Computed values

The (100) face of Al₃As₂Bi (I-4m2) (8.3 Å thick film) was studied in RPBE (remark: doubtful: it includes the strain energy of another functional's geometry), where its surface energy per unit area equals 0.4 J m⁻². Within PBE, the (111) face of L12 Fe₃Pt (6.5 Å thick film) is found to have a surface energy per unit area of 1.9 J m⁻². The (11-20) face of As₂Ga₂InSb (P3m1) (8.6 Å thick film) was studied in MACE-MPA-0+D3(BJ) (machine-learned potential), where its surface energy per unit area equals 0.6 J m⁻². The (001) face of ordered Hf₀.₅Zr₀.₅O₂ (P2₁/c) (10.8 Å thick film) was studied in PET-OMat-S (machine-learned potential), where its surface energy per unit area equals 1.3 J m⁻². The (11-20) face of CNNbW (P3m1) (5.8 Å thick film) was studied in PET-OMat-S (machine-learned potential), where its surface energy per unit area equals 2.9 J m⁻². The (110) surface of BN (F-43m) (6.4 Å film) was studied in PBEsol (remark: doubtful: it includes the strain energy of another functional's geometry), where its surface energy per unit area equals 3.2 J m⁻². Within r2SCAN+rVV10, the (11-20) face of ordered InAs₀.₅P₀.₅ (P3m1) (6.3 Å thick film) (remark: doubtful: it includes the strain energy of another functional's geometry) is found to have a surface energy per unit area of 0.7 J m⁻². Within PET-OMAD-S+D3(BJ) (machine-learned potential), the (11-20) face of ordered In₀.₂Ga₀.₈Sb (R3m) (6.7 Å thick film) is found to have a surface energy per unit area of 0.7 J m⁻². The (11-20) face of intermetallic RuIr (R-3m) (4.1 Å thick film) was studied in PW91, where its surface energy per unit area equals 3.0 J m⁻². Within LDA, the (100) face of NaLaCd₄P₄ (sodium lanthanum cadmium phosphide) (P2/m) (21.0 Å thick film) (remark: doubtful: it includes the strain energy of another functional's geometry) is found to have a surface energy per unit area of 0.6 J m⁻². Within MEAM (force field), the (11-20) face of L11 CoPt (R-3m) (5.3 Å thick film) is found to have a surface energy per unit area of 2.3 J m⁻². The (001) face of LiH (lithium hydride) (Fm-3m) (4.0 Å thick film) was studied in PBEsol+D3(BJ) (remark: doubtful: it includes the strain energy of another functional's geometry), where its surface energy per unit area equals 0.8 J m⁻². The (11-20) surface of Y2ScGaN4 (R3m) (4.9 Å film) was studied in PBEsol, where its surface energy per unit area equals 2.0 J m⁻². The (010) face of CN₂TaW₂ (Amm2) (13.2 Å thick film) was studied in MACE-MPA-0 (machine-learned potential), where its surface energy per unit area equals 2.2 J m⁻². Within PBE, the (100) face of intermetallic WMo₅ (P2/m) (10.9 Å thick film) (remark: doubtful: it includes the strain energy of another functional's geometry) is found to have a surface energy per unit area of 3.0 J m⁻². The (001) surface of α-cristobalite SiO2 (P41212) (5.3 Å film) was studied in r2SCAN (remark: doubtful: it includes the strain energy of another functional's geometry), where its surface energy per unit area equals 2.1 J m⁻². Experiment gives SiO2 (phase not stated) a mean surface energy of 0.2577 J/m² (powder, filler surface in air, sum of dispersion and polar components, gravimetric wetting measurement). The (100) face of ordered Ga₀.₂Al₀.₈As (I-4) (9.0 Å thick film) was studied in PBEsol, where its surface energy per unit area equals 1.2 J m⁻². Within PBE, the (010) face of ordered In₀.₂₅Ga₀.₂₅Al₀.₅P (Cm) (7.9 Å thick film) is found to have a surface energy per unit area of 0.7 J m⁻². The (100) face of C₂KLaO₆ (Pmn2₁) (5.1 Å thick film) was studied in PBEsol, where its surface energy per unit area equals 0.7 J m⁻². The (110) surface of InN (F-43m) (10.6 Å film) was studied in r2SCAN, where its surface energy per unit area equals 1.5 J m⁻². The (010) face of MoP₂ (molybdenum phosphide) (Cmc2₁) (11.2 Å thick film) was studied in r2SCAN (remark: doubtful: it includes the strain energy of another functional's geometry), where its surface energy per unit area equals 1.4 J m⁻². Within vdW-DF2, the (11-20) face of Al₃As₂Sb (P3m1) (10.3 Å thick film) (remark: doubtful: it includes the strain energy of another functional's geometry) is found to have a surface energy per unit area of 0.6 J m⁻². The (100) face of Cd₃S₂Se (Imm2) (4.2 Å thick film) was studied in PBEsol, where its surface energy per unit area equals 0.3 J m⁻². Within PBEsol, the (010) face of ordered AlAs₀.₂₅Sb₀.₇₅ (Cm) (4.3 Å thick film) is found to have a surface energy per unit area of 0.5 J m⁻². Within PET-OMAD-S (machine-learned potential), the (010) face of PtPdSi₂ (platinum palladium silicide) (Pmc2₁) (18.2 Å thick film) is found to have a surface energy per unit area of 2.1 J m⁻². Within PBE, the (100) face of ordered Sc₀.₈In₀.₂N (C2/m) (4.6 Å thick film) (remark: doubtful: it includes the strain energy of another functional's geometry) is found to have a surface energy per unit area of 3.4 J m⁻². The (101) face of Bi₂O₂Se (I4/mmm) (11.1 Å thick film) was studied in PBE (remark: doubtful: it includes the strain energy of another functional's geometry), where its surface energy per unit area equals 0.3 J m⁻². The (111) surface of IrSn2 (Fm-3m) (7.3 Å film) was studied in MACE-MPA-0 (machine-learned potential), where its surface energy per unit area equals 0.7 J m⁻². The (100) face of Ba₃LaAs₂ (barium lanthanum arsenide) (Immm) (7.0 Å thick film) was studied in r2SCAN, where its surface energy per unit area equals 0.5 J m⁻². The (001) surface of Ba2SnO4 (I4/mmm) (6.7 Å film) was studied in PBE, where its surface energy per unit area equals 0.5 J m⁻². The (10-10) surface of hcp Cu (P63/mmc) (8.7 Å film) was studied in SevenNet-l3i5 (machine-learned potential), where its surface energy per unit area equals 1.4 J m⁻². Experimentally, Cu (Fm-3m) has a mean surface energy of 1.72 J/m² (polycrystal). Within SevenNet-0 (machine-learned potential), the (001) face of BiS₂ (bismuth sulfide) (C2/m) (13.2 Å thick film) is found to have a surface energy per unit area of 0.1 J m⁻².